DFT results

With DFT (LDA), we obtain for a FeB-type hafnium monosilicide(100) slab in Pnma (slab thickness = 3.4 Å) (remark: doubtful: it includes the strain energy of another functional's geometry) a surface energy of 2.82 J m⁻².
Calculations on a tantalum dopant on a zirconium site (Ta_Zr) in hafnium zirconium titanium oxide Hf2ZrTiO8 in P-42m (substituted fraction x = 1/4) with r2SCAN+D3(BJ)-ATM yield a substitution energy E_sub of 3.09 eV.
With DFT-PBEsol, we obtain for an intermetallic AuAg(10-11) slab in R-3m (slab thickness = 10.1 Å) a density of states N(E) averaged over approximately EF ± 0.2 eV of 0.266 states/eV per atom.
With DFT-PBE, we obtain for dhcp cobalt a unit cell dimension a of 2.488 Å, a unit-cell edge length c of 8.079 Å, a ρ_calc of 9.034 g/cm³, an average nearest-neighbor distance of 2.479 Å and a closest atom–atom distance of 2.479 Å. Experimentally, Co (α, hcp, P63/mmc) has a density of 8.7 g/cm³.
With DFT-PBEsol, we obtain for a Zr3CN2(001) slab in Immm (slab thickness = 9.9 Å) (remark: doubtful: it includes the strain energy of another functional's geometry) a surface energy of 2.65 J m⁻².
Calculations on intermetallic Fe2CoNi in Imm2 with DFT-PBE yield an enthalpy of formation of 0.05 eV/atom.
Calculations on ordered Ge0.3Si0.7 in Imm2 with PET-OMat-S (machine-learned potential) yield a bulk modulus of 77 GPa.
Calculations on the (0001) surface of α-quartz SiO2 in P3221 (7.3 Å film) with DFT-PBE yield an E_vac − E_CBM of 4.78 eV. In the lab, SiO2 (amorphous) shows an electron affinity of 0.9 eV (300 K, approximate).